First-principles data

Li<sub>3</sub>Br<sub>3</sub>(ClO<sub>2</sub>)<sub>2</sub> (P2) by r2SCAN -> optical dielectric constant 3.15
Pd<sub>2</sub>B (palladium boride) (Pnnm) by r²SCAN+rVV10 -> formation energy -0.27 eV atom⁻¹